Calculated properties

Crystal  Symmetry  Case  Method  Frequency below which heat is carried (50%) [cm-1]  Frequency below which heat is carried (90%) [cm-1]
CuUO4  P21/c  at 600 K  r²SCAN  57  191
YLF (LiYF4)  -  calculated at 300 K  r²SCAN  57  188
Nd3MnAlS7  P6_3  calculated at 600 K  r²SCAN  36  77
beta1-Ni3Si  -  calculated at 600 K  r²SCAN  111  239
Mg2TiSnO6  R3  calculated at 300 K  r²SCAN  81  188
Sr2AlGeP  P21/m  at 600 K  r2SCAN+rVV10  46  115
Tm(SeO3)F  P21/c  at 600 K  r²SCAN  51  251
ScIn(BO3)2  R-3  calculated at 300 K  r²SCAN  82  224
Y4GeTe4  C2/m  calculated at 600 K  r2SCAN+rVV10  42  104
CaMnSi2O6  C2/c  calculated at 600 K  r2SCAN+U  98  491
AuGeS  Pmn21  at 600 K  r²SCAN  42  132
Sr3GeO5  P4/ncc  calculated at 600 K  r²SCAN  54  175
LBO (LiB3O5)  -  calculated at 300 K  r²SCAN  72  259
MnCr2O8  P-3  calculated at 600 K  r2SCAN+U+rVV10  61  262
MgNiF5  P2_1/c  calculated at 600 K  r2SCAN+U  58  224
BaCaO2  Pnma  calculated at 300 K  r²SCAN  54  244
GdSF  P4/nmm  calculated at 300 K  r²SCAN  65  202
Ho2ZnS4  Pnma  calculated at 300 K  r²SCAN  31  73
matlockite-type BaIF  -  calculated at 300 K  r2SCAN+rVV10  51  91
Ag2GeTeO6  P-31c  calculated at 300 K  r²SCAN  169  345
MgZrO3  R-3  calculated at 300 K  r²SCAN  73  242
SnTe2Se6  C2/m  calculated at 300 K  r2SCAN+rVV10  32  82
Ba4CoNbO8  Cmmm  at 600 K  r2SCAN+U  50  209
Sr5Sn2As6  Pbam  calculated at 300 K  r2SCAN+rVV10  40  100
SrMg2BiSb  P3m1  calculated at 600 K  r2SCAN+rVV10  46  86
Ba2ScAlS5  Cmc2_1  calculated at 600 K  r2SCAN+rVV10  43  166
Y3AgGeS7  P6_3  calculated at 300 K  r²SCAN  47  95
Rb2PtCl6  Fm-3m  calculated at 300 K  r2SCAN+rVV10  38  61
orthorhombic LuCrO3  -  calculated at 300 K  r2SCAN+U  61  260
LaMnSbO6  P312  calculated at 300 K  r2SCAN+U  72  211
defect chalcopyrite ZnIn2Te4  -  calculated at 600 K  r2SCAN+rVV10  28  55
AuInS2  R-3m  calculated at 600 K  r²SCAN  36  107